- La2Zr2O7 (C2/m), (110) surface, ending in O over O and La, from the bulk band edges: r2SCAN meta-GGA VBM depth below vacuum 6.67 eV
- C7H7MnN7O (Cc), (010) surface, ending in N over H, N (out of CN), H (out of CH2), HN (out of CHN), C (out of CHN), CH (out of CH2), C (out of CN), 2 H, C and N, from the bulk band edges: r²SCAN+rVV10 VBM depth below vacuum 5.17 eV
- monoclinic SnGe2O6 (C2/c, No. 15), (100) slab, terminated by O over Sn, from the bulk band edges: HSE06 hybrid DFT VBM depth below vacuum 9.61 eV
- CaH4As2O8 (P-1), (1-10) surface, ending in H over O, from the bulk band edges: r2SCAN meta-GGA VBM depth below vacuum 7.75 eV
- triclinic Ba3SrMo4O16 (P1, No. 1), (001) slab, terminated by Ba over O and O, from the bulk band edges: r2SCAN meta-GGA VBM depth below vacuum 5.75 eV
- tetragonal MnAlSi (I4mm, No. 107), (101) slab, terminated by Si over Mn, from the bulk band edges: r2SCAN meta-GGA VBM depth below vacuum 5.00 eV
- zircon-type HoVO4, (101) slab, terminated by Ho over 2 O, from the bulk band edges: r2SCAN meta-GGA (remark: 4f levels left out) VBM depth below vacuum 6.12 eV
- monoclinic Al4(P2S6)3 (C2, No. 5), (001) slab, terminated by 9 S over 3 P, from the bulk band edges: r²SCAN+rVV10 VBM depth below vacuum 6.47 eV
- Sr2ZnAsN (P21/m), (001) surface, ending in Sr over As, from the bulk band edges: HSE06 hybrid DFT VBM depth below vacuum 2.53 eV
- monoclinic Ca2Al2SiO7 (P21, No. 4), (001) slab, terminated by O over CaSiO, from the bulk band edges: HSE06 hybrid DFT VBM depth below vacuum 8.78 eV
- rhombohedral TlNdTe2 (R-3m, No. 166), (0001) slab, terminated by half a layer of Tl over Te, from the bulk band edges: HSE06 hybrid DFT (remark: 4f levels left out) VBM depth below vacuum 3.59 eV
- orthorhombic PbC2O4·2H2O (Pnma, No. 62), (100) slab, terminated by 2 O over 2 H, from the bulk band edges: r²SCAN+rVV10 VBM depth below vacuum 5.98 eV
- tetragonal Ba2CuWO6 (I4/mmm, No. 139), (001) slab, terminated by half a layer of Ba over O, from the bulk band edges: r2SCAN meta-GGA VBM depth below vacuum 3.24 eV
- hexagonal Er3CuSiS7 (P63, No. 173), (11-20) slab, terminated by Er (out of ErS) over Er, S (out of ErS) and 2 S, from the bulk band edges: r2SCAN meta-GGA (remark: 4f levels left out) VBM depth below vacuum 4.35 eV
- MgRu2O6 (P42/mnm), (110) surface, ending in 2 O over O, from the bulk band edges: HSE06 hybrid DFT VBM depth below vacuum 7.85 eV
- monoclinic BaAg2SnSe2S2 (C2, No. 5), (100) slab, terminated by Ag over SeS, from the bulk band edges: r²SCAN+rVV10 VBM depth below vacuum 4.65 eV